We ran r2SCAN on interstitial O in amorphous In-Ga-Zn oxide (In:Ga:Zn = 1:4:1) (at a site where it rests at charge 0 as a peroxide ion, with O bonded to Ga at 1.89 Å, In at 2.11 Å, and O bonded to Ga at 1.94 Å, Zn at 2.10 Å) (remark: a learned potential made the glass; not checked against measurements, and a related check on crystals missed; the RPA puts such levels lower in energy; one site in one model) and found that its transition level below conduction band (0/-2) is 1.16 eV.